Calculated properties

Crystal; Symmetry; Case; Method; Remark; Result
pristine (010) facet of Pnma NiSi (smallest lattice constant b); -; "N atom (in C6H18N3Si; bonded to 2 C and Si; N-C 1.47 to 1.48 Å, N-Si 1.79 Å) of reacted SiH(NMe2)3 (split into C6H18N3Si (on Si) and H (on Ni)), θ = 0.89 nm⁻²"; r2SCAN ΔSCF on r2SCAN+rVV10 geometries; "not checked against measurements; the thin slab distorts; the surface is metastable, as it has a lower form; other products may be lower"; "ΔEB(N 1s) relative to gas-phase 3DMAS (N bound to 2 C and Si), with Φ of the adsorbate-free surface added to the adsorbate's EB 0.36 eV; initial-state part of the N 1s shift (relative to N bonded to 2 C and Si in gaseous SiH(NMe2)3, after adding the adsorbate-free surface's work function) 2.66 eV; final-state (screening) part of the N 1s shift (relative to N bonded to 2 C and Si in gaseous SiH(NMe2)3, after adding the adsorbate-free surface's work function) -2.30 eV"
beta-silicon nitride; P63/m, No. 176; vacant silicon site next to an interstitial hydrogen atom, charge -3, atom: N with 1 H at 1.03 Å and 2 Si at 1.68 Å, 1.0 Å from the defect; r2SCAN ΔSCF; such values missed their lab check; "N 1s core-level shift relative to the same site in the perfect crystal -1.76 eV; N 1s binding energy minus its site-averaged value in the defect-free lattice -2.07 eV; N 1s BE shift due to initial-state effects, relative to the same lattice site in the pristine bulk -2.00 eV; final-state contribution to the N 1s core-level shift relative to the same site in the perfect crystal 0.24 eV"
pristine AlN(10-10); -; "N atom (in C2H6N; bonded to 2 C, and to Al of the surface) of reacted SiMe2(NMe2)2 (split into C4H12NSi (on Al and N) and C2H6N (on Al)), θ = 1.08 nm⁻²"; HSE06 ΔSCF on r2SCAN+rVV10 geometries; "not checked against measurements; other products may be lower"; N 1s BE shift referenced to N attached to 2 C and one Si in BDMADMS vapor -1.27 eV
disilicon dinitride oxide (Si2N2O); Cmc21, No. 36; antisite nitrogen on the oxygen sublattice next to antisite oxygen on the nitrogen sublattice, charge -2, atom: N with 3 Si at 1.68 to 1.79 Å, 2.3 Å from the defect; PBEsol ΔSCF on r2SCAN geometries; such values missed their lab check; ΔEB(N 1s) relative to the perfect crystal -2.20 eV
germanium (Ge); -; substitutional nitrogen atom next to a substitutional tin atom, at the measured lattice, charge -1, atom: N with 2 Ge at 1.91 Å and 1 Sn at 2.14 Å, part of the defect; HSE06 ΔSCF on r2SCAN geometries; "such values missed their lab check; one k-point can split like atoms by about 0.3 eV"; N 1s binding energy minus that of nitrogen substituting for germanium in charge state -1 -0.34 eV
Si(100)-(2×1) with every dimer capped by one OH and one H, the OH groups aligned on one side of the row; -; "N atom (in C5H9N2, which has no bond to the surface; bonded to 3 C; one of 2 alike) of reacted 1,3-dimethylimidazol-2-ylidene (turned into C5H9N2 (with H from the slab, with no bond to the surface)), θ = 0.85 nm⁻²"; r2SCAN ΔSCF on r2SCAN+rVV10 geometries; "not checked against measurements; other products may be lower; less sure, as electrons probably drifted into a level that the hole pulls down"; "core-level N 1s binding-energy shift (relative to N bonded to 3 C in gaseous IMe) 1.01 eV; final-state (screening) part of the N 1s shift (relative to N bonded to 3 C in gaseous IMe) -1.29 eV"
bare TiN(100); -; "N atom (in C9H17HfN2; bonded to 2 C and Hf, and to Ti of the surface; one of 2 alike) of the adsorbed product of the step HfCp(NMe2)3 → Hf(C5H5)(NMe2)2* + NMe2*, coverage 0.86 per nm²"; PBEsol ΔSCF on r2SCAN+rVV10 geometries; "not checked against measurements; the program warned about the relaxation's electronic state; the product may have lower forms; the hole is probably overscreened in this small cell"; N 1s core-level shift (CLS) referenced to N with 2 C and one Hf as bonded neighbors in the free CpHf(NMe2)3 molecule, corrected by adding the work function of the adsorbate-free surface -1.00 eV
cubic indium oxide; -; carbon substitutional on oxygen next to a nitrogen substitutional on oxygen, charge +3, atom: N with 1 C at 1.29 Å and 3 In at 2.22 to 2.42 Å, part of the defect; HSE06 ΔSCF on r2SCAN geometries; such values missed their lab check; N 1s binding energy minus that of nitrogen substituting for oxygen in charge state -1 3.46 eV
Al2O3(0001) (α phase, clean surface); -; "N atom (in C6H18N3Zr; bonded to 2 C and Zr) of reacted ZrCp(NMe2)3 (split into C6H18N3Zr (on Al and O) and C5H5 (on Al)), θ = 0.73 nm⁻²"; r2SCAN ΔSCF on r2SCAN+rVV10 geometries; "not checked against measurements; other products may be lower"; "N 1s binding energy shift with respect to N bound to 2 C and one Zr in gas-phase CpZr(NMe2)3 0.02 eV; initial-state part of the N 1s shift (relative to N bonded to 2 C and Zr in gaseous ZrCp(NMe2)3) 0.83 eV; final-state (screening) part of the N 1s shift (relative to N bonded to 2 C and Zr in gaseous ZrCp(NMe2)3) -0.81 eV"
bare RuAl(110); -; "N atom (in C2H7NSi; bonded to 2 C and Si, and to Al of the surface) of reacted SiH3(NMe2) (split into C2H7NSi (on Al and Ru) and 2 × H (on Ru)), coverage 1.00 per nm²"; PBEsol ΔSCF on r2SCAN+rVV10 geometries; "not checked against measurements; other products may be lower"; core-level N 1s binding-energy shift (relative to N bonded to 2 C and Si in gaseous SiH3(NMe2), after adding the adsorbate-free surface's work function) -1.10 eV
pseudomorphic Al0.5Ga0.5N on GaN(0001); -; "N atom (bonded to 2 Al at 1.91 Å and 2 Ga at 1.97 Å; 1.0 Å into the Al0.5Ga0.5N from the interface at the Ga face (0001) of GaN) in a stack"; HSE06 ΔSCF; "atoms' shifts narrowly missed their lab check; one small model of the interface; the alloy is an ordered stand-in; includes this model's interface dipole"; N 1s CLS vs. mean BE inside GaN 0.04 eV
hydroxylated monoclinic HfO2 (-111) facet with 2.3 terminal OH and 2.3 μ-OH groups per nm²; -; "N atom (in C8H20HfN2; bonded to 2 C and Hf, and to Hf of the surface) of the adsorbed product of the step O-H* + O-Hf(NEt2)3* → (O)2Hf(NEt2)2* + HNEt2 (earlier: Hf(NEt2)4 binds at O-H and loses NEt2 as HNEt2), θ = 0.76 nm⁻²"; PBEsol ΔSCF on r2SCAN+rVV10 geometries; "not checked against measurements; the product may have lower forms"; core-level N 1s binding-energy shift (relative to N bonded to 2 C and Hf in gaseous Hf(NEt2)4) 0.21 eV